DFT results

With transition-state theory on optB88-vdW//r2SCAN+rVV10, we obtain for the reaction [C6H4N3]* + Mo(CO)6 → [C6H4N3]Mo(CO)5* + CO at a full inhibitor layer of benzotriazole (bound by benzotriazole + OH* → C6H4N3* + H2O; 2.1 per nm²) on OH-terminated amorphous SiO₂ (4.1 OH nm⁻²) (in-plane cell area 1.45 nm², pressure of the gas 10 Pa) (remark: not checked against measurements; an unconfirmed saddle; one patch of a glass that a learned potential made; the slab has a lower form; with estimated vibrations) a decadic logarithm of the rate coefficient in s⁻¹ for reaction out of the adsorbed state at 250 °C of -2.5.